HSE06 on r²SCAN+rVV10 geometries predicts that 6-layer WS2 stacked as AbA BcB CaC AbA CaC AbA (anion sites upper case, cation sites lower case) (stacking listed bottom to top, anions in uppercase) (remark: not checked against measurements) has an absolute Γ-point VBM position (referenced to the vacuum above) of -5.541 eV, a share of the VBM partial charge density in layer 1 from the bottom of 1 %, a share of the VBM partial charge density in layer 2 from the bottom of 8 %, a share of the VBM partial charge density in layer 3 from the bottom of 25 %, a share of the VBM partial charge density in layer 4 from the bottom of 38 % and a share of the VBM partial charge density in layer 5 from the bottom of 23 %. DFT-r2SCAN gives an In atom (bonded to 4 O at 2.03 to 2.13 Å) in amorphous In-Zn mixed oxide with a molar In-to-Zn ratio of 1:1 (quenched sample no. 6, free of defects) (remark: such values missed their lab check, which had only other elements; a learned potential made the glass) a C_Q(¹¹⁵In) of -319 MHz and a quadrupolar asymmetry parameter η_Q of 0.56.